crystal; space group; case; functional; mean nearest-neighbor Nb–Si bond distance [Å]; mean nearest-neighbor V–Si bond distance [Å]
NbxV1−xSi2 (x = 0.5); P6222; random alloy; DFT-r2SCAN; 2.67; 2.62